Simulation summary

Task: estimate the r2SCAN+rVV10 result for a pristine Al-O bond near the interface of non-crystalline Al2O3 on SnO(001) (0.4 Å into the amorphous Al2O3 from interface 1, total charge 0, reaction: Al-O + HF → Al-F + H-O) (remark: one path at one site in one model; the bonds that change differ from those named; an end point may not be fully relaxed; may include a change elsewhere in the stack; not checked against measurements).
Answer: energy of the final state relative to the neutral site alone and HF in the gas -1.05 eV